Computed values

Compound & Theory & Remark & log10 of the desorption rate constant in s⁻¹ at 200 °C & log10 of the desorption rate constant in s⁻¹ at 300 °C & log10 of the desorption rate constant in s⁻¹ at 400 °C \\
\hline
CH3F adsorbed on Mo(110) & detailed balance with unit sticking on optB88-vdW//rev-vdW-DF2 & the same calculation in rev-vdW-DF2 missed its lab check on binding energies & 11.1 & 11.6 & 12.0 \\